Q: What does r2SCAN+rVV10 give for BaSrNI [R-3m] (at 300 K)?
A: The lattice thermal conductivity is 2.2 W/mK, the phonon thermal conductivity of the isotopically pure crystal is 2.2 W/mK, the lattice thermal conductivity at a crystallite size of 100 nm is 1.8 W/mK, the lattice component of thermal diffusivity is 1.6 mm²/s, the constant-volume volumetric heat capacity ρc_v is 1.37 MJ/(m³ K) and the anharmonic linewidth/frequency (heat-capacity-weighted, %) is 4.8.

Task: estimate the r2SCAN result for alpha-strontium uranate (T = 300 K).
Answer: lattice thermal conductivity 8.1 W/mK, phonon thermal conductivity of the isotopically pure crystal 8.1 W/mK, lattice thermal conductivity at a crystallite size of 100 nm 5.8 W/mK, lattice component of thermal diffusivity 3.3 mm²/s, constant-volume volumetric heat capacity ρc_v 2.42 MJ/(m³ K) and anharmonic linewidth/frequency (heat-capacity-weighted, %) 1.9

Task: estimate the r2SCAN+rVV10 result for xilingolite (Bi2Pb3S6) (T = 300 K).
Answer: lattice thermal conductivity along the a axis 0.89 W/mK, b-axis lattice thermal conductivity 1.4 W/mK and c-axis lattice thermal conductivity 0.48 W/mK

Task: estimate the r2SCAN+U result for colquiriite-type CrCaLiF6 (T = 300 K).
Answer: lattice thermal conductivity 4.1 W/mK, phonon thermal conductivity of the isotopically pure crystal 4.1 W/mK, lattice thermal conductivity at a crystallite size of 100 nm 3.3 W/mK, lattice component of thermal diffusivity 1.5 mm²/s, constant-volume volumetric heat capacity ρc_v 2.80 MJ/(m³ K) and anharmonic linewidth/frequency (heat-capacity-weighted, %) 3.7